DFT results

When the (3-2-11) surface of Ho2Rh12As7 (P-3) is calculated with DFT-r2SCAN, the workfunction is 4.50 eV.

When Hf12PbGe4C6Bi (P-6, no. 174) is calculated with DFT (LDA), the net magnetic moment μ is 0.00 Bohr magnetons per atom.

We ran r2SCAN+rVV10 on Y5Zr3N8 (R-3m) and found that its average volume per atom is 13.4 Å^3/atom.

When the Hf3WC4 (10-14) surface (R-3m, no. 166) is calculated with DFT-r2SCAN, the workfunction is 3.80 eV.

We ran DFT-r2SCAN on TlY2BiO7 (P2_1/c, no. 14) (element: O) and found that its surface oxygen vacancy formation energy is 0.35 eV.

When GdAg24InAl6F48 (P1, no. 1) is calculated with DFT-HSE06, the computed direct band gap is 2.82 eV.

We ran the study of doping limits (r2SCAN, against HSE06's band edges) on Al4Si13C15PN3 (P3) and found that its p-type Fermi level limit above E_v is 0.84 eV, its n-type Fermi-level pinning position below the conduction band edge is 0.76 eV and its lower of the n-type and p-type doping limits is 0.76 eV.

We ran optB86b-vdW on CsNaMg8Sb2Te6 (P-3m1, no. 164) and found that its net magnetic moment μ is 0.00 Bohr magnetons per atom.